Calculated properties

Crystal  Case  Functional  Remark  Result
amorphous Ta₂O₅ film surface with an areal OH density of 4.7/nm²  reaction C3H9OSi* + H* → C3H10OSi at a full inhibitor layer of (dimethylamino)trimethylsilane (bound by SiMe3(NMe2) + H* → SiC3H9* + C2H7N; 3.9 per nm²), 1.27 nm² of surface per supercell  transition-state theory on ωB97M-V//r²SCAN+rVV10  r2SCAN+rVV10 missed its lab check on layers' densities and losses; one patch of a glass that a learned potential made; the loss may only thin the layer; the slab has a lower form  log10 of the net rate per site in s⁻¹, ignoring competing reactions (150 °C) -2.0; log10 of the net rate per site in s⁻¹, ignoring competing reactions (250 °C) 0.8; log10 of the net rate per site in s⁻¹, ignoring competing reactions (350 °C) 2.7; log10 of the net rate per site in s⁻¹, ignoring competing reactions (450 °C) 4.1
amorphous SiO₂ film surface with an areal OH density of 4.1/nm²  reaction O-H* + HfI4 → O-HfI3* + HI at a full inhibitor layer of (dimethylamino)trimethylsilane (bound by SiMe3(NMe2) + H* → SiC3H9* + C2H7N; 2.8 per nm²), less one molecule per cell,, lateral cell area 1.45 nm², under 10 Pa of gas  transition-state theory on ωB97M-V//r²SCAN+rVV10  not checked against measurements; one patch of a glass that a learned potential made; the slab has a lower form; with estimated vibrations  log10 of the net rate per site in s⁻¹, ignoring competing reactions (150 °C) 1.7; log10 of the net rate per site in s⁻¹, ignoring competing reactions (250 °C) 1.1; log10 of the net rate per site in s⁻¹, ignoring competing reactions (350 °C) 0.7
clean Ru(0001)  reaction [C4H7O]* + Ru(chd)(CO)3 → [C4H7O]Ru(chd)(CO)2* + CO (Ru(chd)(CO)3 = tricarbonyl(1,3-cyclohexadiene)ruthenium) at a full inhibitor layer of butanal (bound by butanal → C4H7O* + ½ H2; 3.8 per nm²), less one molecule per cell,, lateral cell area 1.57 nm², under 10 Pa of gas  transition-state theory on optB88-vdW//r²SCAN+rVV10  not checked against measurements; a spectator ligand has slipped on or left its metal; from a constrained structure, not a true saddle; the top may be a constrained point on the way into the layer; with estimated vibrations  log10 of the net rate per site in s⁻¹, ignoring competing reactions (150 °C) -3.0; log10 of the net rate per site in s⁻¹, ignoring competing reactions (250 °C) -2.8; log10 of the net rate per site in s⁻¹, ignoring competing reactions (350 °C) -2.7
amorphous HfO₂ film surface with an areal OH density of 6.7/nm²  reaction O-H* + HfCp2Me2 → O-Hf(C5H5)2Me* + CH4 (HfCp2Me2 = bis(cyclopentadienyl)dimethylhafnium) at a full inhibitor layer of bis(dimethylamino)dimethylsilane (bound by SiMe2(NMe2)2 + H* → SiC4H12N* + C2H7N; 1.7 per nm²), lateral cell area 1.19 nm², under 10 Pa of gas  transition-state theory on optB88-vdW//r²SCAN+rVV10  not checked against measurements; one patch of a glass that a learned potential made; with estimated vibrations  log10 of the net rate per site in s⁻¹, ignoring competing reactions (150 °C) -17.2; log10 of the net rate per site in s⁻¹, ignoring competing reactions (250 °C) -14.5; log10 of the net rate per site in s⁻¹, ignoring competing reactions (350 °C) -12.5
beta-Si₃N₄ (0001) with 6.0 OH and 6.0 NH groups per nm²  reaction Mo(CO)6 → Mo(CO)5* + CO, lateral cell area 1.50 nm², under 10 Pa of gas  transition-state theory on r²SCAN+rVV10  this method missed its lab check on sticking probabilities; the slab has a lower form  log10 of the net rate per site in s⁻¹, ignoring competing reactions (150 °C) -11.0; log10 of the net rate per site in s⁻¹, ignoring competing reactions (250 °C) -8.9; log10 of the net rate per site in s⁻¹, ignoring competing reactions (350 °C) -7.5; log10 of the net rate per site in s⁻¹, ignoring competing reactions (450 °C) -6.4
bare W(110)  reaction WOCl4 → WOCl3* + Cl* at a full inhibitor layer of butanethiol (bound by BuSH → C4H9* + S* + ½ H2; 2.7 per nm²), 1.48 nm² cell, gas at 10 Pa  transition-state theory on r²SCAN+rVV10  not checked against measurements; an unconfirmed saddle; each molecule is taken to wait as the bound ion; the adsorbed precursor is ionized, so this holds only at about one per cell; the inhibitors move aside, over an unknown barrier; the product can fall back, so it assumes a further step that takes 1 s; the top may be a constrained point on the way into the layer; with estimated vibrations  log10 of the net rate per site in s⁻¹, ignoring competing reactions (250 °C) 4.0; log10 of the net rate per site in s⁻¹, ignoring competing reactions (400 °C) 3.4; log10 of the net rate per site in s⁻¹, ignoring competing reactions (550 °C) 0.3
bare TiN(100) surface  reaction [C4H9O3P]H* + Mo(NtBu)2(NMe2)2 → [C4H9O3P]Mo(NtBu)2(NMe2)* + HNMe2 (Mo(NtBu)2(NMe2)2 = bis(tert-butylimido)bis(dimethylamido)molybdenum) at a full inhibitor layer of butylphosphonic acid (bound by BuPO3H2 → PC4H10O3* + ½ H2; 5.6 per nm²), lateral cell area 1.78 nm², under 10 Pa of gas  transition-state theory on r²SCAN+rVV10  not checked against measurements; from a constrained structure, not a true saddle; its electronic state is in doubt; the final products' energy is unknown; with estimated vibrations  log10 of the net rate per site in s⁻¹, ignoring competing reactions (150 °C) -108.8; log10 of the net rate per site in s⁻¹, ignoring competing reactions (250 °C) -89.4; log10 of the net rate per site in s⁻¹, ignoring competing reactions (350 °C) -76.2
Cu₂O(100) surface bearing 5.6 bridging OH groups per nm², representing the native oxide of copper  reaction Hf(NO3)4 → Hf(NO3)3* + NO3*, lateral cell area 1.43 nm², under 10 Pa of gas  transition-state theory on HSE06-D3(BJ)//r²SCAN+rVV10  r2SCAN+rVV10 missed its lab check on sticking probabilities; the product can fall back, so it assumes a further step that takes 1 s; with estimated vibrations  log10 of the net rate per site in s⁻¹, ignoring competing reactions (150 °C) -5.1; log10 of the net rate per site in s⁻¹, ignoring competing reactions (250 °C) -2.5; log10 of the net rate per site in s⁻¹, ignoring competing reactions (350 °C) -4.3; log10 of the net rate per site in s⁻¹, ignoring competing reactions (450 °C) -5.8
amorphous Al2O3 with 7.2 OH per nm², carrying the product of Mo(cht)(CO)3 → Mo(cht)(CO)2* + CO  reaction Mo(cht)(CO)2* + H2 → Mo(cht)(CO)2(H2) (which leaves the surface), lateral cell area 1.11 nm², under 10 Pa of gas  transition-state theory on optB88-vdW//r²SCAN+rVV10  not checked against measurements; one patch of a glass that a learned potential made; the slab has a lower form  log10 of the net rate per site in s⁻¹, ignoring competing reactions (150 °C) -8.9; log10 of the net rate per site in s⁻¹, ignoring competing reactions (250 °C) -5.5; log10 of the net rate per site in s⁻¹, ignoring competing reactions (350 °C) -3.3; log10 of the net rate per site in s⁻¹, ignoring competing reactions (450 °C) -2.0
clean Mo(110)  reaction [C4H9S]* + Ru(tmm)(CO)3 → [C4H9S]Ru(tmm)(CO)2* + CO (Ru(tmm)(CO)3 = tricarbonyl(trimethylenemethane)ruthenium) at a full inhibitor layer of butanethiol (bound by BuSH → C4H9S* + ½ H2; 5.9 per nm²), less one molecule per cell,, lateral cell area 1.54 nm², under 10 Pa of gas  transition-state theory on optB88-vdW//r²SCAN+rVV10  not checked against measurements; from a constrained structure, not a true saddle; the separated products may be too high; the top may be a constrained point on the way into the layer; with estimated vibrations  log10 of the net rate per site in s⁻¹, ignoring competing reactions (150 °C) -15.5; log10 of the net rate per site in s⁻¹, ignoring competing reactions (250 °C) -13.0; log10 of the net rate per site in s⁻¹, ignoring competing reactions (350 °C) -11.3
clean Cu(111)  reaction Hf(NEtMe)4 → Hf(NEtMe)3* + NEtMe* (Hf(NEtMe)4 = tetrakis(ethylmethylamido)hafnium) at a full inhibitor layer of 3-hexyne (bound by hexyne → C6H9* + ½ H2; 2.7 per nm²), lateral cell area 1.48 nm², under 10 Pa of gas  transition-state theory on rev-vdW-DF2//r²SCAN+rVV10  not checked against measurements; an unconfirmed saddle; the product can fall back, so it assumes a further step that takes 1 s; with estimated vibrations  log10 of the net rate per site in s⁻¹, ignoring competing reactions (150 °C) -32.2; log10 of the net rate per site in s⁻¹, ignoring competing reactions (250 °C) -28.9; log10 of the net rate per site in s⁻¹, ignoring competing reactions (350 °C) -26.9